DFT results

Within PBEsol, AgBi₂ in P3̄m1 (remark: without LO-TO splitting) is found to have a top zone-centre optical mode of 134 cm⁻¹.